* Ca4AsI5 (space group C2/m): HSE06 V/N 37.4 Å^3/atom
* CeNi<sub>2</sub>As<sub>2</sub> (103) surface (space group I4/mmm, No. 139): RPBE RPBE adsorption energy of H 0.443 eV, CO adsorption energy (RPBE) -0.96 eV, RPBE ΔΔE_ads (H − CO) 1.40 eV